Computed values

## monoclinic Zr2Hf5C7 (C2/m, no. 12), ε_biax = -1% in the (100) plane
GGA-PBEsol results
longest Zr–neighbour distance in the first coordination sphere: 2.319 Å
relative change in the (100) interplanar spacing: 0.565 %

## orthorhombic Ti2ZrHfO8 (C222, no. 21), ε_biax = +1% in the (100) plane
r²SCAN results
longest Zr–neighbour distance in the first coordination sphere: 2.175 Å
relative change in the (100) interplanar spacing: -1.173 %

## CuZr (Cm), +2% biaxial strain in the (100) plane
GGA-PBE results
longest Zr–neighbour distance in the first coordination sphere: 3.473 Å

## orthorhombic TiZrSi2 (Pmn21, no. 31), ε_biax = -0.8% in the (001) plane
GGA-PBE results
longest Zr–neighbour distance in the first coordination sphere: 2.941 Å
relative change in the (001) interplanar spacing: 0.411 %

## orthorhombic Ni3Zr2Hf (Amm2, no. 38), uniaxially strained by +1.2% along [100]
GGA-PBE results
longest Zr–neighbour distance in the first coordination sphere: 2.757 Å
⟨ε⊥⟩: -0.468 %

## monoclinic WZrHf2C4 (C2/m, no. 12), ε_biax = -1.5% in the (100) plane
r²SCAN results
longest Zr–neighbour distance in the first coordination sphere: 2.290 Å
relative change in the (100) interplanar spacing: 0.911 %

## monoclinic Ti6ZrN7 (C2/m, no. 12), ε_biax = +1.5% in the (001) plane
GGA-PBEsol results
longest Zr–neighbour distance in the first coordination sphere: 2.221 Å
relative change in the (001) interplanar spacing: -0.812 %

## orthorhombic TiZrPb2O6 (Pmm2, no. 25), under 10 GPa pressure
r²SCAN results
longest Zr–neighbour distance in the first coordination sphere: 2.166 Å
change in cell volume: -6.901 %

## orthorhombic ZrHf3O8 (Amm2, no. 38), uniaxially strained by +0.8% along [100]
GGA-PBEsol results
longest Zr–neighbour distance in the first coordination sphere: 2.085 Å
⟨ε⊥⟩: -0.270 %

## orthorhombic Nb3Zr2CN4 (Immm, no. 71), ε_biax = -3% in the (001) plane
GGA-PBE results
longest Zr–neighbour distance in the first coordination sphere: 2.265 Å
relative change in the (001) interplanar spacing: 3.314 %

## orthorhombic Zr3N2O3 (Cmcm, no. 63), uniaxially strained by +1% along [001]
GGA-PBEsol results
longest Zr–neighbour distance in the first coordination sphere: 2.327 Å
⟨ε⊥⟩: -0.241 %

## monoclinic TiTaZr2Si4 (Pm, no. 6), uniaxially strained by +3% along [100]
GGA-PBEsol results
longest Zr–neighbour distance in the first coordination sphere: 2.938 Å
⟨ε⊥⟩: -0.700 %

## orthorhombic NiZrSi2 (Pmc21, no. 26), ε_biax = +0.5% in the (100) plane
r²SCAN results
longest Zr–neighbour distance in the first coordination sphere: 3.104 Å
relative change in the (100) interplanar spacing: -0.557 %

## monoclinic Zr3HfSe8 (C2/m, no. 12), uniaxially strained by +1.2% along [100]
r²SCAN results
longest Zr–neighbour distance in the first coordination sphere: 2.965 Å
⟨ε⊥⟩: -0.192 %

## orthorhombic ZrHf3N2 (Amm2, no. 38), under 20 GPa pressure
r²SCAN results
longest Zr–neighbour distance in the first coordination sphere: 2.220 Å
change in cell volume: -7.988 %

## ZrS2 (Pca21), +1.5% uniaxial strain along [100]
GGA-PBEsol results
longest Zr–neighbour distance in the first coordination sphere: 2.676 Å
⟨ε⊥⟩: -0.531 %

## ZrTiGe2Si2 (P2), -0.5% biaxial strain in the (001) plane
r²SCAN results
longest Zr–neighbour distance in the first coordination sphere: 3.362 Å
relative change in the (001) interplanar spacing: 0.194 %

## orthorhombic Zr2NbScF6 (Amm2, no. 38)
rVV10 results
remark: doubtful: the cell's symmetry or starting geometry may have kept it from a lower structure
longest Zr–neighbour distance in the first coordination sphere: 2.402 Å

## monoclinic TiZrSe4 (P2/m, no. 10), ε_biax = +1.2% in the (100) plane
r2SCAN+D3(BJ) results
longest Zr–neighbour distance in the first coordination sphere: 2.680 Å
relative change in the (100) interplanar spacing: -0.645 %

## orthorhombic ZrPbO3 (Amm2, no. 38)
GGA-PBE results
longest Zr–neighbour distance in the first coordination sphere: 2.244 Å

## orthorhombic Zr4CN3 (Cmmm, no. 65)
GGA-PBE results
longest Zr–neighbour distance in the first coordination sphere: 2.331 Å

## orthorhombic TaZrSi4 (F222, no. 22)
GGA-PBEsol results
longest Zr–neighbour distance in the first coordination sphere: 3.282 Å

## monoclinic ZrHfSe4 (Pc, no. 7), ε_biax = -2% in the (010) plane
GGA-PBE results
longest Zr–neighbour distance in the first coordination sphere: 2.833 Å
relative change in the (010) interplanar spacing: 1.349 %

## ZrTi3O8 (C222)
GGA-PBE results
longest Zr–neighbour distance in the first coordination sphere: 2.126 Å